DFT results

rev-vdW-DF2 predicts that a bilayer of GaSe-type GaInS2 (S-Ga-In-S from the bottom) on SnS2 in AbC CaaC stacking (sites lettered from the bottom, anions in capitals, strained to a common lattice) (remark: not checked against measurements) has an energy relative to AbC AbbA stacking of 79.30 meV per unit cell, an interlayer distance between facing atomic planes of 3.713 Å and a Δφ (electrostatic potential in vacuum, above minus below) of -334.2 mV.

rev-vdW-DF2 gives a bilayer of GaSe-type Ga2SSe (Se-Ga-Ga-S from the bottom) on HfS2 in AbC BccB stacking (sites lettered from the bottom, anions in capitals, strained to a common lattice) (remark: not checked against measurements; sensitive to the choice of valence shells) an energy relative to AbC AbbA stacking of 12.66 meV per unit cell and an interlayer distance between facing atomic planes of 3.168 Å.

r²SCAN+rVV10 predicts that a bilayer of GaSe-type GaInSe2 (Se-Ga-In-Se from the bottom) on ZrSe2 midway between AbC AbbA and AbC BccB stacking (sites lettered from the bottom, anions in capitals, strained to a common lattice) (remark: not checked against measurements) has an energy relative to AbC AbbA stacking of 23.50 meV per unit cell, an interlayer distance between facing atomic planes of 3.301 Å and a Δφ (electrostatic potential in vacuum, above minus below) of -235.0 mV.

r²SCAN+rVV10 gives a bilayer of GaSe-type GaInS2 (S-Ga-In-S from the bottom) on HfSe2 with its upper layer shifted 1/6 of the cell's long diagonal from AbC CaaC stacking (sites lettered from the bottom, anions in capitals, strained to a common lattice, AbC AbbA is at 1/3) (remark: not checked against measurements) an energy relative to AbC AbbA stacking of 50.64 meV per unit cell, an interlayer distance between facing atomic planes of 3.498 Å and a Δφ (electrostatic potential in vacuum, above minus below) of -305.5 mV.

optB86b-vdW gives a parallel bilayer of GaSe-type AlSe on SnS2 in AbC BccB stacking (sites lettered from the bottom, anions in capitals, strained to a common lattice) (remark: not checked against measurements; sensitive to the choice of valence shells) an energy relative to AbC AbbA stacking of 2.84 meV per unit cell and an interlayer distance between facing atomic planes of 3.124 Å.